Computed values

Formula; Space group; experimental value; Theory; Remark; Result
HfSiO4; Pmc21; HfSiO4 (hafnon, zircon type, I41/amd): density = 7 g/cm³; PBE; -; "ρ 4.288 g/cm³; average nearest-neighbour interatomic distance 1.765 Å; lattice constant a 5.990 Å; lattice constant b 8.327 Å; c lattice constant 4.201 Å; average of the 4 shortest interatomic distances from the Hf site 2.031 Å"
Na2MnV3O8; R3, rhombohedral; -; PBE; not the ground state; "ρ 3.941 g/cm³; average nearest-neighbour interatomic distance 1.977 Å; lattice constant a 5.846 Å; c lattice constant 16.30 Å; mean radius of the first coordination shell around the sodium site 2.262 Å"